Simulation summary

With AM05+U, we obtain for a neutral S-site vacancy (site 2 of 3) in CrLa3BeS7 in P63, No. 173 (24-atom cell) (remark: not the ground state) a total spin magnetic moment of the cell of 8 μ_B and a maximum spin magnetic moment on a single atom of 3.722 μ_B.

With DFT-PBEsol, we obtain for the CuPt (110) surface in Pmc21, No. 26 (11.4 Å film) an electronic DOS in a window of about ±0.2 eV centered on the Fermi energy of 0.797 states/eV per atom.